Simulation summary

[the study of a magnetic slab (r²SCAN)] LaCu3Ni4O12 [Im-3], face: (1 1 0): bulk-to-surface increase in magnetic moment Δμ of the most strongly magnetic species = -0.05 Bohr magnetons
[the study of a magnetic slab (r²SCAN)] MnFeGa [P63/mmc]: bulk-to-surface increase in magnetic moment Δμ of the most strongly magnetic species = 0.29 Bohr magnetons
[the study of a magnetic slab (r²SCAN)] Heusler Co2FeSn [Fm-3m, cubic]: bulk-to-surface increase in magnetic moment Δμ of the most strongly magnetic species = -0.03 Bohr magnetons
[the study of a magnetic slab (r²SCAN)] Tc2FeCo [F-43m, cubic]: bulk-to-surface increase in magnetic moment Δμ of the most strongly magnetic species = 0.01 Bohr magnetons
[the study of a magnetic slab (r²SCAN)] Mn3Co4Ge [I4/mmm, tetragonal]: bulk-to-surface increase in magnetic moment Δμ of the most strongly magnetic species = 0.47 Bohr magnetons